Calculated properties

1. N in C2/m: HSE06+D3 (remark: doubtful) hole mass (harmonic mean over directions) 5.906 m_e
2. STeV in P2/m, #10, nonmagnetic calculation: HSE06+D3(BJ) density of states within about 0.4 eV of the Fermi level 0.371 states/eV per atom, energy relative to the ferromagnetic start 251.5 meV per V atom
3. GeIO6Sc in P312, #149: DFT-PBEsol (remark: doubtful: the cell's symmetry or starting geometry may have kept it from a lower structure) extinction coefficient at 193 nm 1.067, onset of strong absorption (10 per μm) 1.800 eV
4. hafnium molybdenum selenide (HfMoSe4) in Cm, #8: r2SCAN+SOC computed band gap 0.00 eV
5. C7H8N4Te in P2_1, #4, (010) biaxial strain, ε = -3%: r2SCAN+D3(BJ) (remark: doubtful) hole mass (harmonic mean over directions) 2.891 m_e
6. cubic hafnium(IV) nitride in I-43d, #220, uniaxial [111] strain of +1.2%: hybrid DFT (HSE06) computed smallest direct gap 1.951 eV, hole mass (harmonic mean over directions) 0.489 m_e, energy relative to the unstrained cell 1.408 meV/atom, uniaxial stress, positive in tension 3.436 GPa; vs experimental value: unstrained Hf3N4 (cubic Th3P4 type, I-43d): band gap 1.8 eV (nearly direct; spectroscopy combined with theory, soft X-ray spectroscopy)
7. strontium platinum hydride (SrPtH4) in Immm, #71: r2SCAN-L hole mass (harmonic mean over directions) 0.514 m_e
8. intermetallic MgSc2Fe in P4/mmm, #123, (001) biaxial strain, ε = -1%: DFT (r2SCAN) density of states within about 0.2 eV of the Fermi level 0.337 states/eV per atom, energy relative to the unstrained cell 1.788 meV/atom, mean in-plane stress, positive in tension -1.574 GPa
9. TiCuB in P-3m1, -3% biaxial strain in the (0001) plane: MS-PBEl (remark: doubtful: the average over energy may be far from the value at the Fermi level itself, and can even change the other way) density of states within about 0.2 eV of the Fermi level 0.531 states/eV per atom
10. C6H22Br4N2Sn in P-1, #2, pressurized to 3 GPa: EV93 mean electron effective mass 1.36 m_e
11. W2MoReSe8 in Imm2, +1% biaxial strain in the (010) plane: rev-vdW-DF2 volume 20.8 Å³/atom
12. C3H6Se in P2_1/c, #14: r2SCAN+D3(BJ) density 2.097 g/cm³, mean distance to the nearest neighbour 1.179 Å, lattice constant a 7.497 Å, lattice constant b 4.844 Å, lattice constant c 10.82 Å, β of the conventional cell 102.6 °